First-principles data

Compound & Space group & Case & Theory & Remark & Result \\
\hline
monoclinic NaAsS$_2$ (001) & C2/c & 5.5 Å thin film & HSE12 & doubtful: it includes the strain energy of another functional's geometry & surface energy per unit area 0.08 J/m^2 \\
hexagonal Ta$_4$C$_2$SbAs (11$\bar{2}$0) & P$\bar{6}$m2 & 6.6 Å thin film & r²SCAN+SOC & doubtful: it includes the strain energy of another functional's geometry & surface energy per unit area 2.11 J/m^2 \\
orthorhombic Sr$_3$SSe$_2$ (010) & Immm & 6.1 Å thin film & rSCAN & - & theoretical band gap E$_g$ 2.94 eV \\
Sc5Fe2Cu & Fmmm & neutral Sc-on-Cu antisite, 32-atom cell & HISS & - & average DOS within approximately ±0.4 eV of the Fermi level 0.572 states/eV per atom; near-E$_F$ spin polarization 0.06 %; total spin moment m$_s$ of the cell 7.616 μ_B; largest atomic spin magnetic moment 2.822 μ_B \\
monoclinic AgInZrTe$_3$ (010) & P2$_1$/m & 8.2 Å thin film & mBEEF & - & CBM depth below vacuum 4.40 eV \\
Hf2PdGe2 & P4/mbm & Al substituting for Ge, 1 in 12 & WC & doubtful: it includes the strain energy of another functional's geometry & ΔE$_{sub}$ 0.24 eV \\
orthorhombic Ba$_2$GaSe & Cmcm & - & PBEsol & - & enthalpy of formation -1.19 eV atom⁻¹ \\
WP2 & C2/m & Cl substituting for P (8-fold site), 12.5% Cl & LDA & - & average DOS within approximately ±0.4 eV of the Fermi level 0.360 states/eV per atom \\